First-principles data

With DFT (r2SCAN), we obtain for the Cl-O pair (Cl on Rh's site and interstitial O) in Rh (Fm-3m) (108-site supercell, 4.24 Å apart, sharing 1 host neighbour, O beside 4 Rh) a change in the relaxation volume on pairing of -1.2 Å³, a largest displacement of a host atom of 0.48 Å, a Bader charge of Cl of -0.42 e, a shortest Cl-Rh distance of 2.43 Å, a displacement of Cl off the lattice site of 0.33 Å and a Bader charge of O of -0.85 e.
Calculations on the band of the Si-O stretch of OH bonded to Si (2 modes per cell) at the reacting site before the step O-H* + O-MoO2Cl* → (O)2MoO2* + HCl (earlier: MoO2Cl2 binds at O-H and loses Cl as HCl) on Si(100)-(2×1) surface made up of H–Si–Si–OH dimers with all OH groups on one side of the row (1.2 nm² cell) with r2SCAN+rVV10 yield a harmonic wavenumber (intensity-weighted mean) of 811 cm-1 and a harmonic wavenumber with D in place of H of 836 cm-1.
Calculations on the initially bare β-Si3N4(10-10) surface at an adsorbed H coverage of 13.6 nm⁻² (1.32 nm² cell) with rev-vdW-DF2//r2SCAN+rVV10 (remark: a rebuilt layer, which a real surface needn't reach) yield a shift of the vacuum level from the unmodified surface (against the potential deep in the slab) of -1.68 eV.
Calculations on an O atom (bonded to 4 In; 3.31 Å from the defect) at an O vacancy (charge +2; the missing O was bonded to 2 In and 1 Ga; nearest metals Ga at 2.3 Å, In at 2.5 Å, In at 2.5 Å, Ga at 2.6 Å and In at 2.9 Å) in amorphous ternary oxide containing indium and gallium in a mole ratio of 3 to 1 with HSE06 on r2SCAN geometries (remark: such values missed their lab check; a learned potential made the glass) yield a quadrupole coupling C_Q of ¹⁷O of -1.88 MHz.
With LAK ΔSCF on r2SCAN geometries, we obtain for an In atom (with a share of the trapped electrons; neighbours O at 2.07, 2.30 and 2.31 Å; nearest metal In at 2.80 Å; 1.41 Å from the defect) at an O vacancy with one H 3.0 Å away (charge -1; as H on metal; the missing O was bonded to 2 In and 1 Zn; the metals nearest to the vacant site are In at 1.4 Å, In at 2.4 Å, Zn at 2.6 Å, Ga at 3.1 Å and In at 3.7 Å) in low-density a-InGaZnO4 (ρ = 4.75 g/cm³) (remark: not checked against measurements; a learned potential made the glass; metals trap two of the electrons, and in HSE06 such forms are almost never as stable as charge +1; without the cell's charged background, about 0.2 eV higher per unit of positive charge) a core-level In 3d binding-energy shift (relative to its element's mean in the defect-free film) of -0.40 eV.
With DFT (r2SCAN), we obtain for a substitutional Re impurity at the In site (Re_In) in c-indium oxide (charge +4, on the In site with 6 O at 2.13 to 2.23 Å, atom: In with 6 O at 2.11 to 2.48 Å, 3.5 Å from the defect) a Bader charge of In (ground state) of 1.93 e and a change in the Bader charge of In (from the perfect crystal) of -0.01 e.
With ωB97M-V//r2SCAN+rVV10, we obtain for Si(OEt)4 adsorbed on Ge(100)-(2×1), with one OH and one H on each dimer, and every OH on the same side of the row (coverage 0.78 per nm², intact) (remark: not checked against measurements) an adsorption energy (negative if bound) of -1.07 eV.
With hybrid DFT (HSE06), we obtain for a Sr–N defect pair (Sr_La–N_O) in hexagonal lanthanum oxide (P-3m1) (charge +3, spin 1/2, on the O site with 4 La at a mean 2.39 Å, about C1 symmetry, nucleus: N with 2 O at 1.35 Å, 1 Sr at 2.66 Å and 3 La at 2.68 to 3.29 Å, part of the defect and with the most spin) a net p spin on the atom (in its PAW sphere) of 0.413 electrons.
With RPBE//r2SCAN+rVV10, we obtain for the reaction Zn(C2H5)2(g) → ZnC2H5* + C2H5* (dissociative adsorption; ZnC2H5 goes to the P atom and C2H5 to the In atom) at two bonded surface atoms (bare In and bare P) on clean InP(110) (1.47 nm² cell) (remark: not checked against measurements) an adsorption energy before reaction (negative if bound) of 0.32 eV and a reaction energy (from the separated reactants to the product) of -0.39 eV.
Calculations on an H atom (of a hydroxyl; nearest O at 1.008 and 1.54 Å; its O has Ga at 2.03 Å (which has 6 O), Zn at 2.12 Å (5 O), In at 2.20 Å (6 O)) at interstitial H (charge -1; as a hydroxyl; nearest metals Zn at 2.3 Å, Zn at 2.4 Å, In at 2.6 Å, Ga at 2.6 Å and Ga at 2.7 Å) in In-Ga-Zn oxide (amorphous, 2:3:1 metal atomic ratio) with HSE06 on r2SCAN geometries (remark: such values missed their lab check, which had only other elements; a learned potential made the glass; metals trap two of the electrons, and in HSE06 such forms are almost never as stable as charge +1; includes a lasting rearrangement of the glass) yield a quadrupole coupling C_Q of ²H of 0.170 MHz and a field-gradient asymmetry η of 0.07.
Calculations on hydrogen at an interstitial site near the junction of orthorhombic-phase HfO2(100) and amorphous Al2O3 (3.6 Å into the amorphous Al2O3 from interface 1, bonded to 1 O at charge +1, bonded to 2 Al at charge -1) with hybrid DFT (HSE06) (remark: one site in one model; includes a wider rearrangement of the stack; this method missed its lab check) yield an effective correlation energy U (charge 0) of -3.26 eV.
With r2SCAN+rVV10//rev-vdW-DF2, we obtain for SiH4* + I* ⟶ SiH3* + HI* over the Si-terminated tetragonal-phase MoSi2(112) slab precovered with 5.6 I atoms per nm² (1.24 nm² cell) (remark: the same calculation in rev-vdW-DF2 missed its lab check on clean surfaces' barriers; the surface itself rearranges; the layer rearranges into a higher form than its reference, and a lower one may exist; the search may have missed a lower arrangement of the layer) an activation barrier from the separately adsorbed reactants of 1.57 eV.
With LAK on r2SCAN geometries, we obtain for an In atom (with a share of the trapped electrons; neighbours O at 2.07, 2.19, 2.25 and 2.28 Å; nearest metal Ga at 2.68 Å; 1.69 Å from the defect) at an O vacancy (charge 0; the missing O was bonded to 2 In and 2 Ga; nearest metals In at 1.7 Å, Ga at 1.7 Å, In at 2.1 Å, Ga at 2.9 Å and Ga at 3.6 Å) in amorphous ternary oxide containing indium and gallium in a mole ratio of 2 to 1 (remark: such values missed their lab check, which had only other elements; a learned potential made the glass; includes a lasting rearrangement of the glass) a quadrupole coupling C_Q of ¹¹⁵In of -288 MHz and a field-gradient asymmetry η of 0.18.
With DD-r2SCAN, we obtain for La interstitial migration in zinc-blende ZnS (F-43m) (path: the lowest for long-range travel, charge +3) (remark: not checked against measurements) a migration barrier of 0.95 eV, a migration volume (positive if pressure raises the barrier) of 3.0 Å³, a slope of the migration barrier with tensile biaxial strain in the (001) plane (minimum over orientations) of -19 meV/%, a slope of the migration barrier with tensile biaxial strain in the (001) plane (maximum over orientations) of -6 meV/%, a slope of the migration barrier with tensile strain under uniaxial stress along [110] (minimum over orientations) of -46 meV/% and a slope of the migration barrier with tensile strain under uniaxial stress along [110] (maximum over orientations) of 33 meV/%.
Calculations on interstitial B (B_i) in m-zirconia (with the pure elements as reservoirs) with hybrid DFT (HSE06) (remark: a lower state may be missing; not checked against measurements) yield a formation energy with Fermi level at valence band top (charge -3) of 18.14 eV.
Calculations on S_As at the As core of the vacancy-type Frank partial dislocation in gallium arsenide (GaAs) (F-43m) (Burgers vector 1/3⟨111⟩, line along ⟨110⟩, fault plane (111), lowest core structure found, one defect per 16.0 Å of line) with HSE06 on r2SCAN geometries (remark: the same calculation in r2SCAN missed its lab check in Si; the clean core has a lower form, which was corrected for; includes the potential of a charged line, which depends on the cell) yield a binding energy to the dislocation (positive if they attract, Fermi level 0.26 eV above the valence band) of 0.85 eV and a binding energy to the dislocation (positive if they attract, Fermi level 1.22 eV above the valence band) of 1.42 eV.
Calculations on a Zn–Mn defect pair (Zn_Ga–Mn_Ga) in wurtzite gallium nitride (charge +1, spin 1, about Cs symmetry, nucleus: Ga with 4 N at 1.92 to 2.03 Å, 3.2 Å from the atom with the most spin, mean of 2 alike) with DD-PBE0 on HSE06 geometries (remark: the isotropic part lacks core polarization) yield an isotropic ⁶⁹Ga hyperfine coupling a of 24.1 MHz and an axial ⁶⁹Ga hyperfine coupling b (A∥ = a + 2b) of 2.04 MHz.
Calculations on the surface step SiH2Cl2* → SiH2Cl* + Cl* on the Ni termination of δ-Ni2Si(100) (cell axes b < a < c) covered beforehand with 5.7 CO per nm² (1.05 nm² cell) with rev-vdW-DF2 (remark: this method missed its lab check on clean surfaces' barriers; the barrier may be too high, as the path starts above the reactants' lowest state; the saddle has no imaginary mode on a rigid slab; the layer rearranges into a higher form than its reference, and a lower one may exist; the barrier may be too low, as DFT didn't follow the whole path) yield an energy of the transition state relative to the gas-phase reactant of -0.31 eV and an energy of the transition state less that on the clean surface, both relative to the gas of 0.96 eV.
Calculations on Re cluster with 6 atoms on Co(0001) (lowest form found, unreacted with the surface) with RPBE (remark: the same calculation in r2SCAN+rVV10 missed its lab check; a larger cell may hold a lower, longer shape) yield a binding energy per atom against isolated adatoms (positive if bound) of 1.61 eV, an energy to detach one atom as an isolated adatom of 2.25 eV, an energy per atom relative to the bulk metal of 1.60 eV, a binding energy per atom against free atoms (positive if bound) of 5.44 eV, an energy to split into adsorbed clusters of 4 and 2 atoms of 2.36 eV and an energy to split into adsorbed clusters of 3 and 3 atoms of 2.39 eV.
Calculations on a Ga atom (bonded to 4 O; 3.35 Å from the defect) at an O vacancy (charge 0; the missing O was bonded to 2 Ga and 1 Zn; nearest metals Ga at 1.5 Å, Ga at 1.6 Å, Zn at 2.4 Å, Ga at 3.3 Å and Zn at 3.5 Å) in amorphous In-Ga-Zn oxide (In:Ga:Zn = 1:3:6) with DFT (r2SCAN) (remark: not checked against measurements; a learned potential made the glass; with the core hole its sign may differ) yield an initial-state Ga 1s binding-energy shift (relative to its element's mean in the defect-free film) of 0.67 eV and an initial-state Ga 1s binding-energy shift (relative to the same atom without the defect) of 0.12 eV.
With rev-vdW-DF2 on r2SCAN+rVV10 geometries, we obtain for one Br atom on free-standing graphene with a divacancy (remark: r2SCAN+rVV10 missed the one such barrier measured; bonds of the sheet break open; partly strain, at r2SCAN+rVV10's lattice constant) an energy relative to the free atom (at the transition state for passing through) of 1.13 eV, an energy relative to ½ Br2 (at the transition state for passing through) of 2.37 eV and an energy relative to an adatom on the pristine sheet (at the transition state for passing through) of 1.99 eV.
With optB88-vdW//rev-vdW-DF2, we obtain for the reaction MoCp(CO)2(NO)* → Mo(cyclo[CCHCHCHCH])(CO)2(NO)* + H* on Mo(321) precovered with 10.8 H per nm² (1.67 nm² cell) (remark: the same calculation in rev-vdW-DF2 missed its lab check on clean surfaces' barriers; an adsorbed state may be short-lived) an activation barrier from the adsorbed reactant of 1.74 eV.
With LDA on r2SCAN+rVV10 geometries, we obtain for a RuAl/Hf0.5Zr0.5O2/RuAl capacitor (polar Pca2_1 (001) film, (110) electrodes, short-circuited) (8 cation planes thick, ordered alloy, CsCl-type RuAl strained to fit the film, abrupt single-domain model, polarization counted from cubic fluorite, with 1/2 O removed for each outermost cation at its top interface, polarized toward the top interface) (remark: not checked against measurements) a shift of the top interface's electron barrier from the stoichiometric interface's of -0.05 eV.
With hybrid DFT (HSE06), we obtain for C on O's site next to Ti on Hf's site in HfO2 (Pca21) (charge +1, spin 1/2, on the O site with 3 Hf at a mean 2.10 Å, about C1 symmetry, nucleus: C with 1 O at 1.41 Å, 1 Ti at 1.94 Å and 1 Hf at 2.28 Å, part of the defect and with the most spin) (remark: this charge is never the stable one; the electron may be partly the host's own) a principal ¹³C hyperfine value (smallest in size) of -0.57 MHz, a principal ¹³C hyperfine value (middle in size) of 11.3 MHz, a principal ¹³C hyperfine value (largest in size) of 172 MHz and a core-polarization part of the isotropic ¹³C hyperfine coupling of -66.4 MHz.